DFT results

At the HSE06 level, ordered Ba$_{1.5}$Ca$_{0.5}$IrAgN (#69) shows a V/N of 24 Å³ per atom.